In3GaTe2Se2 (space group R3m)
functional: rVV10
remark: without LO-TO splitting
ω_max(Γ): 223 cm^-1

GaAl4N5 (space group Imm2), +1% strain along [100], no Poisson relaxation
functional: SG4
energy relative to the unstrained structure: 1.221 meV per atom
uniaxial stress (+ tensile, − compressive): 3.862 GPa

GaAl3 (space group C2/m)
functional: HSE12s+SOC
average volume per atom: 16.6 Å³ per atom

BaBiO2Br (space group I4mm), on the lattice of BaBiO2I
functional: r²SCAN
frequency of the lowest Γ-point optical mode (negative values denote imaginary frequencies): 55.63 cm^-1
orientationally averaged electronic relative permittivity ε_r,∞: 4.349
static refractive index n(0) averaged over directions: 2.086
signed birefringence (n_ε − n_ω): -0.260

CaSi3Ge (space group Fmm2)
functional: PBEsol
bulk elastic modulus: 73 GPa

Ta3Cr (space group P4/mmm)
functional: r²SCAN
remark: doubtful: a missing or small moment may come from starting with too little spin, or none
DOS within ~0.2 eV of E_F: 1.255 states/eV per atom
average Fermi velocity: 4.705 10⁵ m/s

MnPd2Ga (space group Fm-3m)
functional: r²SCAN
average volume per atom: 14.6 Å³ per atom

Zr2GaC (space group R-3m)
functional: HISS
remark: doubtful: it includes the strain energy of another functional's geometry
relative energy E_rel (reference: R3m structure): -18.28 meV per atom

In3AlAs4 (space group P3m1), +0.75% biaxial strain in the (0001) plane
functional: DD-RSH-CAM
calculated minimum direct energy gap: 0.815 eV

Pd3Se2 (space group R32)
functional: LDA
DOS within ~0.2 eV of E_F: 0.378 states/eV per atom

ScCu3Ga2O6 (space group P-3m1)
functional: r²SCAN
remark: doubtful
mean κ_lat (T = 300 K): 16.41 W m-1 K-1
κ_ph(300 K) perpendicular to the c axis: 13.17 W m-1 K-1
average κ_L at 300 K (isotopically pure): 16.66 W m-1 K-1

Mg2CoSn (space group P63/mmc)
functional: r2SCAN+rVV10
calculated band gap: 0.00 eV